Mo2W3Ta2 in #166, under biaxial strain of +1% in the (0001) plane by HSE06 → calculated band gap Eg 0.00 eV
sodium zinc arsenate in #82 by r²SCAN → V/N 14.2 Å³ per atom
Ti3Ru4 in I4/mmm by GGA-PBEsol → enthalpy of formation -0.24 eV atom⁻¹
hafnium germanate in #14 by MACE-MPA-0 (machine-learned potential) → shear modulus (VRH average) 98.11 GPa, modulus of elasticity (Hill average) 250.2 GPa, VRH Poisson's ratio 0.275, longitudinal sound speed in the polycrystalline material 6.350 km s⁻¹, polycrystalline transverse sound velocity 3.538 km s⁻¹, Debye temperature (elastic) 525.4 K
Ga2Nb5C3 in #166 by GGA-PBEsol → density ρ 7.870 g/cc, nearest-neighbor distance averaged over all atoms 2.300 angstrom, a 3.105 angstrom, c-axis length 48.53 angstrom, d_avg (Nb site to first-shell neighbours) 2.185 angstrom
C10H18Br2N4Te2Sn in #2 by HSE06+D3(BJ) (remark: doubtful: it includes the strain energy of another functional's geometry) → enthalpy of formation -0.14 eV atom⁻¹
Ga2TeSe2 in P1, +2.4% biaxial strain in the (001) plane by GGA-PBEsol → conduction-band effective mass 0.14 m_e
osmium(VIII) oxide in #121 by sX-LDA → calculated minimum vertical band gap 4.268 eV